Simulation summary

[r²SCAN+rVV10] LaYCrN4 in P21, #4: heat of formation = -1.4 eV per atom
[r²SCAN+rVV10] Li4Ag2In in C2/m, #12: mean atomic volume = 17 Å^3/atom